Simulation summary

We ran PBEsol on HfTaSi (Pnma) and found that its density of states N(E) averaged over approximately EF ± 0.4 eV is 0.504 states/eV per atom. We ran PBEsol on EuRhPdAl9 (P-6m2) and found that its density of states N(E) averaged over approximately EF ± 0.4 eV is 0.514 states/eV per atom, its spin polarization P close to the Fermi level is 44.55 % and its largest local magnetic moment (spin contribution) is 6.615 Bohr magnetons. When ordered W₀.₂₅Mo₀.₇₅N (P6₃mc) (-1% equibiaxial strain in (0001)) is calculated with LDA, the density of states N(E) averaged over approximately EF ± 0.4 eV is 0.398 states/eV per atom. When NbMoSn₂S₈ (Pmm2) (+0.75% equibiaxial strain in (010)) is calculated with LDA, the density of states N(E) averaged over approximately EF ± 0.4 eV is 0.452 states/eV per atom. When Lu₂CoIn₃ (P6₃/mmc) (FM spin arrangement) is calculated with PBE, the density of states N(E) averaged over approximately EF ± 0.4 eV is 0.669 states/eV per atom, the largest local magnetic moment (spin contribution) is 0.001 Bohr magnetons and the spin polarization P close to the Fermi level is 0.30 %. When Hf3NbO8 (P-4m2) is calculated with SCAN (remark: doubtful), the density of states N(E) averaged over approximately EF ± 0.4 eV is 0.259 states/eV per atom. We ran revPBE on Mn₂IrPd (C2/m) and found that its density of states N(E) averaged over approximately EF ± 0.4 eV is 0.940 states/eV per atom and its largest local magnetic moment (spin contribution) is 3.167 Bohr magnetons. When TaNbN2 (P-6) (+3% biaxial strain in the (0001) plane, other dimensions held) is calculated with PW91, the density of states N(E) averaged over approximately EF ± 0.4 eV is 0.140 states/eV per atom. When ZrTi6N7 (C2/m) is calculated with r2SCAN, the density of states N(E) averaged over approximately EF ± 0.4 eV is 0.404 states/eV per atom. When ordered IrGe₀.₂₅Si₀.₇₅ (Pmc2₁) is calculated with PBEsol (remark: doubtful), the density of states N(E) averaged over approximately EF ± 0.4 eV is 0.401 states/eV per atom. We ran r2SCAN+rVV10 on Sn₂GePb₅ (P3m1) and found that its density of states N(E) averaged over approximately EF ± 0.4 eV is 0.246 states/eV per atom. We ran PBEsol on LaRu₄As₁₂ (Im3̄) (same cell size and shape as LaRu₄P₁₂) and found that its density of states N(E) averaged over approximately EF ± 0.4 eV is 0.185 states/eV per atom. When NbMoGe₂Si₂ (Pm) ((001) plane strained biaxially by +1.5%, remaining dimensions unchanged) is calculated with PBE, the density of states N(E) averaged over approximately EF ± 0.4 eV is 0.360 states/eV per atom, the E_strain is 7.827 meV per atom and the mean in-plane stress (negative in compression) is 5.156 GPa. When Ta₆AlSiC₄ (P6̄m2) is calculated with r2SCAN, the density of states N(E) averaged over approximately EF ± 0.4 eV is 0.306 states/eV per atom. We ran LAK on Sr2PdAu3Ge4 (C222) and found that its density of states N(E) averaged over approximately EF ± 0.4 eV is 0.369 states/eV per atom. We ran PBE on Pt₄Bi₇Sb (R3) and found that its density of states N(E) averaged over approximately EF ± 0.4 eV is 0.388 states/eV per atom. When NiCoSi (Pnma) is calculated with LAK (remark: doubtful: the average over energy may be far from the value at the Fermi level itself, and can even change the other way), the density of states N(E) averaged over approximately EF ± 0.4 eV is 0.658 states/eV per atom. We ran LDA on TaMo₃S₈ (Imm2) (+3% equibiaxial strain in (010)) and found that its density of states N(E) averaged over approximately EF ± 0.4 eV is 0.265 states/eV per atom, its E_strain is 26.21 meV per atom and its mean in-plane stress (negative in compression) is 7.853 GPa. We ran r2SCAN+rVV10 on TaSi₃C₄ (P3m1) and found that its density of states N(E) averaged over approximately EF ± 0.4 eV is 0.134 states/eV per atom. We ran optB88-vdW on Nb3TaO8 (Cmmm) and found that its density of states N(E) averaged over approximately EF ± 0.4 eV is 0.403 states/eV per atom. When Ti₃WGe₈ (Amm2) is calculated with PBEsol, the density of states N(E) averaged over approximately EF ± 0.4 eV is 0.559 states/eV per atom. Experiment gives unstrained Fe (fcc, Fm-3m) an ordered moment of 0.7 μB (for Fe, metastable fcc phase). When Fe (I4/mmm) (-0.5% equibiaxial strain in (001)) is calculated with PBE, the density of states N(E) averaged over approximately EF ± 0.4 eV is 1.233 states/eV per atom, the largest local magnetic moment (spin contribution) is 1.588 Bohr magnetons, the E_strain is 0.871 meV per atom and the mean in-plane stress (negative in compression) is -2.486 GPa. When HfTaC₂ (Pm) is calculated with PBE, the density of states N(E) averaged over approximately EF ± 0.4 eV is 0.254 states/eV per atom. When ordered Zr₀.₂₅Ti₀.₇₅Re₂ (P3m1) ([112̄0], [11̄00] shear strain component = +4.5%) is calculated with r2SCAN, the density of states N(E) averaged over approximately EF ± 0.4 eV is 0.953 states/eV per atom, the E_strain is 6.569 meV per atom and the tangential stress is 2.783 GPa.